{"compound": "ScPtAs", "space_group": "P-62m", "method": "r2SCAN", "As 4p PDOS per atom integrated over occupied states": 3.9, "occupied As 4p band center relative to the Fermi level [eV]": -4.54}